## orthorhombic Ga₂Cr₆GeCN₂ in Cmcm, #63, double counting: fixed, bands: pbesol, kelvin: 600
PBEsol+DMFT at 600 K with a fixed double counting results
proportion of states on the magnetic ions at the poorer edge of the DMFT band gap, defined as 0 if the gap is absent or set by a broad band: 0.00 %

## monoclinic MoSn₃O₆ in Pc, #7
r2SCAN+rVV10 results
volume per atom: 15.6 Å3/atom

## MnAl2Si in P42/mnm
r2SCAN results
bulk modulus: 131 GPa

## rhombohedral BiIn₂BaSb in R3̄m, #166
r2SCAN+rVV10 results
bulk modulus: 38 GPa

## trigonal LaBaO₂ in P3̄m1, #164
r2SCAN results
remark: the magnetic order is undecided
largest site-resolved magnetic moment: 0.10 μB
spontaneous magnetization: 0.00 T
absolute spin polarisation at the Fermi level: 2 %

## cubic Bi₄Ga₃AgMg in P4̄3m, #215
r2SCAN+rVV10 results
mass density: 7.10 g/cc
formation energy ΔE_cp relative to the most competing phases: 149 meV/atom
cohesive energy: 2.61 eV atom⁻¹
density of states at the Fermi energy: 0.11 per eV per atom

## orthorhombic TiGa₂O₂ in C222₁, #20
r2SCAN results
remark: the magnetic order is undecided
largest site-resolved magnetic moment: 0.56 μB
spontaneous magnetization: 0.08 T
absolute spin polarisation at the Fermi level: 13 %
energy by which FM order is favored over the best competing order: 0.0 meV per magnetic atom

## BiCu2O2(PO4) in Pnma
r2SCAN+U results
mass density: 6.44 g/cc
formation energy ΔE_cp relative to the most competing phases: 12 meV/atom